Computed values

r2SCAN meta-GGA run on Zr3PdO (Cmcm) finished: ⟨q_Bader⟩(Zr) = 1.23 e, ⟨q_Bader⟩(Pd) = -2.18 e, ⟨q_Bader⟩(O) = -1.52 e
r2SCAN meta-GGA run on barium yttrium technetium oxide Ba3YTc2O9 (P63/mmc, hexagonal) finished: ⟨q_Bader⟩(Ba) = 1.60 e, ⟨q_Bader⟩(Y) = 2.19 e, ⟨q_Bader⟩(Tc) = 2.13 e, ⟨q_Bader⟩(O) = -1.25 e
r2SCAN meta-GGA run on intermetallic CaYMg14 (P-6m2, hexagonal) finished: ⟨q_Bader⟩(Ca) = 1.15 e
r2SCAN meta-GGA run on La2Zn (Cmcm) finished: ⟨q_Bader⟩(La) = 0.65 e, ⟨q_Bader⟩(Zn) = -1.29 e